Computed values

ZrSe2 on WTeS; r²SCAN+rVV10; interface binding energy 15.6 meV Å⁻²; vertical distance between the layers 3.37 angstrom; interfacial dipole 0.0352 eV